DFT results

With RPBE, we obtain for tungsten at the Σ5 (210)[001] symmetric tilt grain boundary in fcc copper (1 solute atom per 0.86 nm²) (remark: only its sign in r2SCAN was checked against measurements) a Rice-Wang change in the work of separation per solute atom (negative if embrittling) (solute left where the cleavage finds it) of 1.68 eV.

Calculations on Pd-doped Σ9 (114)[11̄0] symmetric tilt grain boundary in bcc Mo (1 solute atom per 0.84 nm²) with RPBE (remark: only its sign in r2SCAN was checked against measurements) yield a Rice-Wang change in the work of separation per solute atom (negative if embrittling) (solute left where the cleavage finds it) of -0.91 eV.

Calculations on hcp Ru (112̄1)[11̄00] symmetric tilt grain boundary containing C (1 solute atom per 0.84 nm²) with r²SCAN (remark: only its sign was checked against measurements; the host has moments that may be an artifact) yield a Rice-Wang change in the work of separation per solute atom (negative if embrittling) (solute at its most stable site on either fracture surface) of -1.38 eV and a change in the work of separation per area (solute at its most stable site on either fracture surface) of -0.26 J/m².